DD-RSH-CAM run on monoclinic As2Se3 in P2_1/c, no. 14, Cl substituting for Se, on the 4e site with 2 As neighbours at a mean 2.41 Å (remark: this method missed its lab check on levels) finished: E_ZPL (hole capture, initial charge 0) = 1.15 eV, relaxation energy E_rel (hole capture, initial charge 0) = 0.54 eV, mean phonon energy ħω for hole capture at q = 0 = 12 meV, lower bound to the Huang-Rhys S factor for hole capture at a centre in charge state 0 = 43.5, classical hole capture barrier (q = 0) = 0.17 eV, free-to-bound emission peak (radiative hole capture, initial q = 0) = 0.61 eV
HSE06 ΔSCF on r²SCAN+rVV10 geometries run on α-cristobalite SiO2(101) with 4.9 single silanols per nm², surface O atom (bonded to H and Si, and to Mo of the adsorbate; donating an H bond to O; 0.3 Å below the adsorbate-free surface's top heavy atom) beside the adsorbed product of the step Mo(CO)6 → Mo(CO)5* + CO, coverage 0.61 per nm² (remark: its lab check passed, but had no case like this; the product may have lower forms) finished: O 1s binding energy (referenced to the vacuum level of the adsorbate-free surface, calibrated to one measured line) = 538.84 eV, binding energy offset of the oxygen 1s photoemission peak from the substrate's own peak = 0.88 eV
HSE06 on r²SCAN geometries run on a-InGaZnO4, O atom (bonded to 1 In, 2 Ga and 1 Zn; 2.58 Å from the defect) at an O vacancy holding one H (charge -1; as H on metal; the missing O was bonded to 1 In, 1 Ga and 1 Zn; nearest metals In at 1.5 Å, Ga at 1.6 Å, Ga at 2.6 Å, Ga at 3.5 Å and Ga at 3.6 Å) (remark: such values missed their lab check; a learned potential made the glass; the structure isn't a minimum in HSE06; metals trap two of the electrons, and in HSE06 such forms are almost never as stable as charge +1) finished: C_Q (e²qQ/h) of ¹⁷O = 2.89 MHz
r²SCAN+rVV10 run on freestanding ZrO2 membrane with (111) faces and 8 cation layers, derived from the polar oIII polymorph (Pca2_1), polar axis c, with 1 × (OH⁻ added on the positive face and H⁺ added on the negative face) per 46 Å² cell (remark: not checked against measurements; sensitive to the arrangement of H; the k-mesh can miss a band edge) finished: IE (positive polar face) = 6.53 eV, ionisation energy at the polarisation's negative face = 5.99 eV, electron affinity of the positive polar surface = 2.55 eV, EA (negative polar face) = 2.01 eV, calculated E_gap (counting any surface states) = 3.97 eV